According to r²SCAN, an O atom (bonded to 3 In; 3.35 Å from the defect) at interstitial H (charge +1; as a hydroxyl; nearest metals In at 2.6 Å, In at 2.7 Å, In at 2.7 Å, Ga at 2.9 Å and In at 3.0 Å) in amorphous In-Ga-Zn oxide (In:Ga:Zn = 10:1:1) (remark: such values missed their lab check; a learned potential made the glass) has a quadrupole coupling C_Q of ¹⁷O of 5.91 MHz and a field-gradient asymmetry η of 0.51.
According to detailed balance with unit sticking on r2SCAN+rVV10//rev-vdW-DF2, adsorbed HCHO on Si-terminated NbSi₂(101̄2) (remark: the same calculation in rev-vdW-DF2 missed its lab check on binding energies; the surface itself rearranges) has a log10 of the desorption rate constant in s⁻¹ (200 °C) of -4.0, a log10 of the desorption rate constant in s⁻¹ (300 °C) of -0.2 and a log10 of the desorption rate constant in s⁻¹ (400 °C) of 2.3.
According to GGA-PBEsol, a random distribution of interstitial hydrogen in MoSi₂ (molybdenum disilicide) (space group I4/mmm) (concentration of 5.8 per 100 host sites) has a shortest distance from H to the nearest H of 2.02 Å, a shortest distance from H to the nearest Mo of 1.83 Å, a shortest distance from H to the nearest Si of 1.71 Å, a shortest distance from Mo to the nearest Mo of 3.17 Å, a shortest distance from Mo to the nearest Si of 2.48 Å and a shortest distance from Si to the nearest Si of 2.47 Å.
At the rev-vdW-DF2//r2SCAN+rVV10 level, the reaction In(CH3)3(g) + NH2* → NH(In(CH3)2)* + CH4(g) (exchange with a surface group; the two bonds swap partners) at a surface Al atom on otherwise unpassivated AlN(101̄0) surface (H on an adjacent N, 1.23 nm² surface cell) (remark: not checked against measurements; other bonds change too; the reference surface relaxed to a lower form; the surface rearranged as it relaxed) shows a reverse barrier (from the adsorbed products) of 1.30 eV.
According to optB88-vdW//r2SCAN+rVV10, the reaction O-H* + Hf(NMe2)4 → O-Hf(NMe2)3* + HNMe2 (Hf(NMe2)4 = tetrakis(dimethylamido)hafnium) at a full inhibitor layer of CF3COOH (bound by CF3COOH + OH* → C2O2F3* + H2O; 3.4 per nm²) on amorphous SiO₂ surface with an OH density of 4.1 nm⁻² (in-plane cell area 1.45 nm²) (remark: not checked against measurements; from a constrained structure, not a true saddle; one patch of a glass that a learned potential made; the slab has a lower form) has a transition-state energy (relative to the separated reactants) of -0.22 eV and an activation barrier (from the adsorbed state) of 0.60 eV.
According to rev-vdW-DF2, Sb on N's site in free-standing monolayer h-BN has a most stable charge with Fermi level in mid gap of 0.00 e.
According to r2SCAN+rVV10//rev-vdW-DF2, atomic Cl adsorbed on Si-terminated NiSi2(111) precovered with 3.3 (EtCp) per nm² (1.54 nm² cell) (remark: the same calculation in rev-vdW-DF2 missed its lab check on clean surfaces; the layer rearranges into a lower form than its reference; the search may have missed a lower arrangement of the layer; the clean surface's cell may differ in width) has a change in adsorption energy from the clean surface (positive if weaker) of 0.34 eV.
According to r2SCAN ΔSCF on r2SCAN+rVV10 geometries, a C atom (in C11H24N3Zr; bonded to 3 H and N; one of 6 alike) of reacted ZrCp(NMe2)3 (turned into C11H24N3Zr (with H from the slab, on Ga and O)) on amorphous InGaZnO4 with 6.9 OH per nm² (coverage 0.86 per nm²) (remark: its lab check passed, but had no case like this; one small patch, and a learned potential made the glass; the surface is metastable, as it has a lower form; other products may be lower) has a core-level C 1s binding energy (from the vacuum level of the adsorbate-free surface, calibrated to one measured line) of 291.15 eV.
At the rev-vdW-DF2 level, CH₂C(CH)O* + O* -> CHC(CH)O* + OH* on Ru (101̄5) (remark: this method missed its lab check) shows an activation barrier from the separately adsorbed reactants of 1.66 eV.
According to PBE0-D3(BJ)//ωB97X-D3(BJ), gaseous Cu(O2CH) (name: (formato)copper) (remark: not checked against measurements; the double hybrid and the other functionals disagree) has a vertical ionization energy of 9.17 eV and an adiabatic ionization energy of 8.80 eV.
At the r²SCAN level, Ce-doped m-Hf₀.₅Zr₀.₅O₂ (P21/c), 6.25 cat% Ce (epitaxially strained to the (111) plane of the polar phase at 0% biaxial strain, in its own lowest-energy orientation, single Hf₁₅Zr₁₅Ce₂O₆₄ SQS) (remark: not checked against measurements; the monoclinic phase is strongly distorted) shows a shortest edge of the pseudocubic cell of 5.100 Å, a middle edge of the pseudocubic cell of 5.216 Å and a longest edge of the pseudocubic cell of 5.435 Å.
At the transition-state theory on rev-vdW-DF2//r2SCAN+rVV10 level, the etch step (*Si)2SiF2 + HF(g) → (*Si)SiF3 + *SiH (HF breaking the Si-Si back bond; once the site has reacted with 1 F2) on Si(100)-(2×1) passivated with one F per dimer atom (two per dimer) (1.18 nm² slab cell) (remark: r2SCAN+rVV10 missed its lab check on barriers) shows a log10 of the rate of crossing the barrier in s⁻¹ (from the gas at 1 Torr, per free site, 25 °C) of -14.6, a log10 of the rate of crossing the barrier in s⁻¹ (from the gas at 1 Torr, per free site, 250 °C) of -7.2, a log10 of the rate of crossing the barrier in s⁻¹ (from the gas at 1 Torr, per free site, 600 °C) of -3.2, a log10 of the rate constant of crossing the barrier in s⁻¹ (from the adsorbed state, 25 °C) of -9.0 and a log10 of the rate constant of crossing the barrier in s⁻¹ (from the adsorbed state, 250 °C) of 0.0.
At the r2SCAN+rVV10 level, the reaction Si-O + NH3 → Si-NH2 + H-O of one molecule with one Si-O bond in methylated silica glass (SiCOH) with three Si atoms per methyl group (simulation cell Si₃₀C₁₀O₅₅H₃₀) (one typical bond, r = 1.61 Å, θ(Si–O–Si) = 132°, nearest neighbors of attacked Si: 4 O, of leaving O: 2 Si) (remark: barely checked against measurements; the glass is a bond-switching model; probably about 0.2 eV too low, to judge by coupled cluster on molecules) shows a transition-state energy (relative to the free gas and the empty glass) of 1.63 eV and an activation barrier (from the molecule's lowest state beside the bond) of 1.99 eV.
At the PBEsol ΔSCF on r2SCAN geometries level, an O atom (bonded to 2 Ti at 1.93 to 2.14 Å and 2 Hf at 2.13 to 2.46 Å; 4.6 Å from the defect's centre; 1.9 Å into the monoclinic HfO2(010) from the electrode's outer plane) at an O vacancy (2.1 Å into the monoclinic HfO2(010) from the electrode's outer plane) in a stack of TiN(001)/m-HfO₂(010)/TiN(001) (+7.5 O/nm²) (remark: atoms' shifts narrowly missed their lab check; one small model of the interface; includes a wider rearrangement of the stack; the shift's zero is unsure by a few tenths of an eV) shows a core-level O 1s binding-energy shift (relative to the mean line 3 to 5.5 Å from the metal in the monoclinic HfO2(010) without the defect) of -0.26 eV, an initial-state part of the O 1s shift (relative to the mean line 3 to 5.5 Å from the metal in the monoclinic HfO2(010) without the defect) of 0.38 eV and a final-state (screening) part of the O 1s shift (relative to the mean line 3 to 5.5 Å from the metal in the monoclinic HfO2(010) without the defect) of -0.64 eV.
At the rev-vdW-DF2 level, a PtS₂ bilayer with antiparallel layers shifting laterally from AbC AcB to AbC BaC stacking order (biaxial strain ε = -4%, site order: bottom to top, uppercase = anion) (remark: the same calculation in r2SCAN+rVV10 missed its lab check; sensitive to the choice of valence shells) shows a width of a shear domain wall (Frenkel-Kontorova model) of 3.08 nm.
At the r2SCAN+rVV10 level, a short-circuited Pt(001)/PbTiO₃(001)/Pt(001) capacitor with a tetragonal P4mm film (17 cation planes thick, ending in PbO, fcc Pt strained to fit the film, single domain, with Ba in place of all the outermost cations at its top interface, polarized away from the top interface, planes counted from the interface that the polarization points away from) (remark: not checked against measurements; an interface reacted) shows an out-of-plane polar cation-anion offset in cation plane 13 of 0.42 Å, an out-of-plane polar cation-anion offset in cation plane 14 of 0.32 Å, an out-of-plane polar cation-anion offset in cation plane 15 of 0.43 Å, an out-of-plane polar cation-anion offset in cation plane 16 of 0.32 Å and an out-of-plane polar cation-anion offset in cation plane 17 of 0.44 Å.
According to harmonic transition-state theory on optB88-vdW//rev-vdW-DF2, H₂O* → OH* + H* on the Si-terminated Mo₅Si₃(110) surface (remark: the same calculation in rev-vdW-DF2 missed its lab check on barriers) has a log10 of the forward rate constant in s⁻¹ (200 °C) of 7.3, a log10 of the forward rate constant in s⁻¹ (300 °C) of 8.1, a log10 of the forward rate constant in s⁻¹ (400 °C) of 8.6, a log10 of the backward rate constant in s⁻¹ (300 °C, per site at unit coverages) of -1.4 and a log10 of the reaction probability per collision from the gas (300 °C) of -3.6.
According to transition-state theory with Eckart tunneling on PW6B95-D3(BJ)//ωB97X-D3(BJ), the gas-phase abstraction Ir(MeCp)(chd) + H → Ir(cyclo[CH2CHCHCHCHCH])(MeCp) + H2 (chd: 1,3-cyclohexadiene) (remark: not checked against measurements) has a log10 of the rate constant in cm³ molecule⁻¹ s⁻¹ (100 °C, high-pressure limit) of -12.1, a log10 of the rate constant in cm³ molecule⁻¹ s⁻¹ (200 °C, high-pressure limit) of -11.9, a log10 of the rate constant in cm³ molecule⁻¹ s⁻¹ (300 °C, high-pressure limit) of -11.7 and a log10 of the rate constant in cm³ molecule⁻¹ s⁻¹ (400 °C, high-pressure limit) of -11.5.
At the harmonic transition-state theory on r2SCAN+rVV10//rev-vdW-DF2 level, BBr_ads → B_ads + Br_ads on the (110) surface of tungsten (remark: the same calculation in rev-vdW-DF2 missed its lab check on barriers) shows a log10 of the forward rate constant in s⁻¹ (200 °C) of 11.0, a log10 of the forward rate constant in s⁻¹ (300 °C) of 11.2, a log10 of the forward rate constant in s⁻¹ (400 °C) of 11.4 and a log10 of the backward rate constant in s⁻¹ (300 °C, per site at unit coverages) of 3.3.
According to transition-state theory on optB88-vdW//r2SCAN+rVV10, the reaction Zr(NMe2)4 → Zr(NMe2)3* + NMe2* (Zr(NMe2)4 = tetrakis(dimethylamido)zirconium) at a full inhibitor layer of acetylacetone (enol) (bound by Hacac → C5H7O2* + ½ H2; 2.7 per nm²), less one molecule per cell, on clean Cu(111) (A = 1.48 nm², P = 10 Pa) (remark: not checked against measurements; the inhibitors move aside, over an unknown barrier; with estimated vibrations) has a log10 of the rate constant of the reaction from the adsorbed state in s⁻¹ (250 °C) of 7.9.
At the scalar-relativistic PBE0 level, the N + Pb system (two neutral atoms in free space) (zero of energy at infinitely separated atoms, lowest electronic state obtained) (remark: not checked against measurements; lacks spin-orbit coupling, which matters here) shows an interaction energy (0.8 Å apart) of 183.0 eV, an interaction energy (0.9 Å apart) of 113.3 eV, an interaction energy (1 Å apart) of 70.67 eV, an interaction energy (1.1 Å apart) of 43.56 eV, an interaction energy (1.2 Å apart) of 26.07 eV and an interaction energy (1.3 Å apart) of 14.79 eV.
According to optB88-vdW//rev-vdW-DF2, the reaction SiIN(CH3)2* → SiN(CH3)2* + I* on Si/Ti-terminated C54-TiSi2(131) (axes a < b < c) (remark: the same calculation in rev-vdW-DF2 missed its lab check; a bond is so stretched that an adsorbate may be little more than its pieces; the barrier may be far too high, as the path may not begin at the reactant's lowest pose; the path may not begin at the reactant's pose; the saddle is mainly another motion than the bond's breaking) has an activation barrier from the adsorbed reactant of 1.20 eV.
According to r²SCAN, an O atom (bonded to 2 In and 2 Zn; 2.59 Å from the defect) at interstitial H (charge -1; as H on metal; nearest metals Zn at 1.7 Å, Zn at 1.7 Å, Zn at 2.5 Å, Zn at 2.7 Å and Zn at 2.8 Å) in amorphous In-Zn oxide (In:Zn = 1:3) (remark: not checked against measurements; a learned potential made the glass; usually not the lowest form at this charge; without the cell's charged background, about 0.2 eV higher per unit of positive charge; with the core hole its sign may differ) has an initial-state O 1s binding-energy shift (relative to its element's mean in the defect-free film) of -0.08 eV and an initial-state O 1s binding-energy shift (relative to the same atom without the defect) of -0.14 eV.
According to HSE06 (relaxed in HSE06), the O-site Cl dopant in amorphous InGaZnO (In/Ga/Zn = 1/1/2) (O site originally coordinated by three Zn (1.93, 2.01, 2.11 Å) and one In (2.08 Å)) (remark: a learned potential made the glass; not checked against measurements; one site in one model; the ion has left its site, so it's more like an interstitial near a neutral vacancy) has a transition level below conduction band (+1/-1) of -0.28 eV.
According to optB88-vdW//rev-vdW-DF2, a CH₃C(C)CH adsorbate on γ-phase TiAl(110) with Al termination (remark: the same calculation in rev-vdW-DF2 missed its lab check) has a formation energy (against CH4(g) and H2(g)) of 3.62 eV.
According to transition-state theory on rev-vdW-DF2//r2SCAN+rVV10, the reaction Mo(CO)6 → MoC6O6(NH2)* (in which the surface's Si-N bond parts, with what it took from the surface in brackets) at a full inhibitor layer of acetylacetone (enol) (bound by Hacac + NH2* → C5H7O2* + NH3; 3.4 per nm²) on amorphous Si₃N₄ surface with 4.3 NH₂ nm⁻² and 4.3 NH nm⁻² (A = 1.16 nm², P = 10 Pa) (remark: not checked against measurements; from a constrained structure, not a true saddle; its edge-sharing tetrahedra may be unusually reactive; one patch of a glass that a learned potential made; the final products' energy is unknown; the slab has a lower form; with estimated vibrations) has a log10 of the net rate per site in s⁻¹, ignoring competing reactions (150 °C) of -49.1, a log10 of the net rate per site in s⁻¹, ignoring competing reactions (250 °C) of -39.7 and a log10 of the net rate per site in s⁻¹, ignoring competing reactions (350 °C) of -33.4.
At the PBE0-D3(BJ)//ωB97X-D3(BJ) level, the gas-phase dissociative electron attachment e⁻ + TeHI → TeI + H⁻ (remark: not checked against measurements) shows a thermochemical threshold energy at 0 K of 1.85 eV.
According to rev-vdW-DF2//r2SCAN+rVV10, the reaction O(surface) + 2 HF(g) → 2 F(surface) + H2O(g) on initially bare wurtzite ZnO(101̄0) after substituting 2 F for each of 0.7 O per nm² (1.34 nm² slab cell) (remark: not checked against measurements) has a mean reaction energy (from zero up to this coverage) of -1.46 eV.
At the HSE level, nitrogen-doped polar orthorhombic HfO₂ (space group Pca2_1), N on 9.38% of anion sites, compensating V_O on 4.69% of O sites (variable-cell relaxation to zero stress, Hf₃₂O₅₅N₆ supercell) (remark: not checked against measurements; the polar phase is strongly distorted) shows a Hill bulk modulus of 218 GPa and a Hill shear modulus of 102 GPa.
At the r²SCAN level, an O atom (bonded to 2 In and 1 Zn at 1.89 to 2.07 Å) in amorphous In-Ga-Zn oxide (In:Ga:Zn = 4:2:3) (defect-free, quenched sample 3) (remark: such values missed their lab check; a learned potential made the glass) shows a quadrupole coupling C_Q of ¹⁷O of 5.29 MHz and a field-gradient asymmetry η of 0.05.
According to r2SCAN-D4//ωB97X-D3(BJ), gaseous nPrOH (name: 1-propanol) (remark: this method's mean absolute error is over its lab check's limit) has a vertical ionization energy of 10.11 eV.
According to optB88-vdW//r2SCAN+rVV10, the reaction MoCl5 → MoCl4* + Cl* at a full inhibitor layer of acetone (bound by acetone → C3H5O* + ½ H2; 4.6 per nm²), less one molecule per cell, on clean Mo(110) (in-plane cell area 1.54 nm²) (remark: not checked against measurements; other bonds change too; the inhibitors move aside, over an unknown barrier) has a reaction energy (from the separated reactants to the adsorbed products) of -3.91 eV.